DFT results

According to r²SCAN, the 24 Ga atoms in amorphous InGaZnO$_4$ with a low mass density of 4.75 g cm⁻³ (melt-quench model no. 8, without defects) (remark: such values missed their lab check; a learned potential made the glass) has a mean absolute C_Q(⁷¹Ga) (all sites) of 17.6 MHz and a mean abs(C_Q) of ⁷¹Ga (23 sites, Ga–O CN = 4) of 17.3 MHz.